Computed values

orthorhombic Ag1 Co1 Ge1 Si1 (space group #26)
functional: DFT (PBEsol)
average volume per atom: 14.5 A^3/atom

rhombohedral Hg1 S2 Zn1 (space group #160)
functional: AM05
average volume per atom: 22.7 A^3/atom

tetragonal O4 Ta1 W1 (space group #113)
functional: SevenNet-l3i5 (machine-learned potential)
remark: doubtful: it relaxed to a cell whose proportions differ from the given one's by over 8%
average volume per atom: 12.6 A^3/atom

tetragonal Ag2 Li1 Zn1 (space group #123)
functional: PET-OMat-S (machine-learned potential)
average volume per atom: 15.9 A^3/atom